Simulation summary

An O atom (bonded to 2 Ga and 2 Zn; 2.84 Å from the defect) at an O vacancy holding one H (charge +1; as H on metal; the missing O was bonded to 2 Ga and 1 Zn; nearest metals Ga at 1.8 Å, Zn at 2.0 Å, Ga at 2.7 Å, Zn at 3.1 Å and Zn at 3.6 Å) in underdense amorphous InGaZnO4 of density 5.24 g/cm³ was studied in LAK on r2SCAN geometries (remark: such values missed their lab check; a learned potential made the glass), where its quadrupole coupling C_Q of ¹⁷O equals 2.27 MHz.